Compound	Case	Method	Remark	Shortest Ru-Ru bond length at the adsorbate/surface interface [Å]	Closest N(ads)–Ru(surf) contact [Å]	Closest C(ads)–Ru(surf) contact [Å]	Closest O(ads)–Ru(surf) contact [Å]	Length of the longest Ru-N bond within the adsorbed species [Å]	Length of the longest C-N bond within the adsorbed species [Å]
Ru(Me-amd)2(CO)2 adsorbed on Ru(10-15) precovered with 11.8 H per nm²	1.69 nm² cell, Me-amd: N,N'-dimethylacetamidinate	rev-vdW-DF2	an adsorbed state may be short-lived	2.93	2.04	2.07	2.15	2.36	1.47